First-principles data

the reaction Ru(cymene)(chd)* → Ru(cyclo[CH2CHCHCHCHCH])(cymene)* + H* on Ru(0001) precovered with 5.7 CO per nm², 1.59 nm² cell, chd: 1,3-cyclohexadiene, cymene: p-cymene by rev-vdW-DF2 (remark: this method missed its lab check on clean surfaces' barriers) → intrinsic activation energy of the surface step, from the adsorbed reactant 0.64 eV, change in apparent activation energy relative to the clean surface, both measured from the gas phase -0.39 eV
α-cristobalite SiO2(101) with a single-silanol surface concentration of 4.9 × 10¹⁴ cm⁻², reaction O-WF5* + tBuOH → O-WF4(OtBu)* + HF (co-reactant's ligand exchange; following O-H* + WF6 → O-WF5* + HF; the grafted W is bonded to one O of the surface), 1.63 nm² cell by HSE06-D3(BJ)//r2SCAN+rVV10 with a ωB97M-V cluster correction (remark: r2SCAN+rVV10 missed its lab check on barriers; a higher saddle may lie on the way) → reaction barrier with respect to the adsorbed initial state 1.25 eV, transition-state energy relative to the separated reactants 0.25 eV, reverse energy barrier from the product state before desorption 0.84 eV
fluorinated (-111) surface of monoclinic ZrO2 (18.0 F per nm²), etch step HBr(g) → Br (on 1 Zr) + H (on 1 O), with the surface's Zr-F and Zr-F formed, and O-Zr and Zr-F parted (HBr splitting its H-Br bond, starting over Zr and O), 1.33 nm² cell by r2SCAN+rVV10 (remark: the surface is metastable, as it has a lower form; charges from the smooth valence density) → sum of the Bader charges of the atoms from the gas phase (products adsorbed) 0.15 e
reactant-side complex (gas-phase ligand exchange, Ga(C2H5)F2 + Zn(C2H5)2 → Ga(C2H5)2F + Zn(C2H5)F), singlet by PBE0-D3(BJ)//ωB97X-D3(BJ) (remark: not checked against measurements) → ΔH(298 K) relative to separated reactants -39.7 kJ/mol
Cu3Al [Pmmn], free-standing 0.63 nm diameter [100] nanowire, with the a axis shorter than b, 11 atoms per repeat, as Al3Cu8, 300 K, current along the wire by PBEsol on rescaled r2SCAN geometries (remark: not checked against measurements) → ballistic conductance at E − EF = -0.2 eV 4.32 G₀, ballistic conductance at E − EF = -0.1 eV 3.95 G₀, ballistic conductance at E − EF = +0.1 eV 4.96 G₀, ballistic conductance at E − EF = +0.2 eV 5.10 G₀
gas-phase abstraction Cu(hfac)(vtms) + OH → Cu(Si(CH2)(CH3)2(CHCH2))(hfac) + H2O, hfac: hexafluoroacetylacetonate, vtms: vinyltrimethylsilane, SiC5H12 by PW6B95-D3(BJ)//ωB97X-D3(BJ) (remark: the same calculation in ωB97M-V missed its lab check on activation energies) → enthalpic barrier at 298 K from infinitely separated reactants along the doublet reaction path -37.0 kJ/mol
rhombohedral LaAlO3 [R-3c], Sr on La's site next to Sr on La's site, in its lowest form at each charge by HSE (remark: rough, as the host's stress is far from linear; the pair may not be bound; not checked against measurements) → Ω_rel for q = -2 with EF at the valence-band maximum 1.2 Å3, V_rel (q = -2, EF = CBM) 4.1 Å3, slope of defect formation energy vs. (001) biaxial tensile strain, charge state -2, Fermi level at VBM 12 meV/%, dE_f/dε for uniaxial stress ∥ [100] (ε > 0 in tension, q = -2, EF = E_VBM, min. over orientations) -10 meV/%, max. dE_f/dε over orientations (uniaxial stress ∥ [100], tensile ε > 0, q = -2, EF = E_VBM) 13 meV/%
an O vacancy with added F near the interface of SiO2 on relaxed Si0.5Ge0.5(001), 0.0 Å into the amorphous SiO2 from interface 1 by HSE (remark: one site in one model; its depth differs with its charge; not checked against measurements) → binding energy of F relative to a free F atom (positive if bound), charge state 0 before and after binding 3.65 eV, binding energy of F relative to a free F atom (positive if bound), charge state -1 before and after binding 6.54 eV, F binding energy Eb (free-atom reference, positive if bound, EF at the Si0.5Ge0.5 CBM) 4.09 eV
[VCl5(H2O)](aq) + e⁻ ⇌ [VCl5(H2O)]⁻(aq) by ωB97M-V/SMD//B3LYP-D4 with no outer waters and a literature proton hydration energy (remark: this method missed its lab check; the method's mean absolute error on like measurements is 0.49 V) → standard half-cell reduction potential versus SHE 2.89 V
an O vacancy with added H near the interface of amorphous ZrO2 on amorphous Al2O3, 5.4 Å into the amorphous ZrO2 from interface 1 by HISS (remark: one site in one model; a lower structure may be missing; the passivant doesn't stay bonded at the defect; not checked against measurements) → binding energy of H relative to a free H atom (positive if bound), charge state +2 before and after binding 1.30 eV
hexagonal lanthana [P-3m1], substitutional S on the O site adjacent to an O vacancy, in the lowest form on its migration path by r²SCAN (remark: not checked against measurements) → min eig(Pij), elastic dipole tensor, q = +2, EF − E_VBM = 0 (positive for expansion) 11.7 eV, intermediate principal component of the defect elastic dipole in charge state +2, Fermi energy at the valence-band maximum, positive for a defect that expands the host 14.0 eV, largest principal elastic dipole component, q = +2, Fermi level referenced to and set at the VBM (positive sign for lattice dilation) 18.3 eV
palladium [Fm-3m], F interstitial, most stable site, F next to 4 Pd by r²SCAN (remark: run without spin, though r2SCAN would give the crystal moments; rough, from a coarse k-mesh) → relaxation volume 16.8 Å3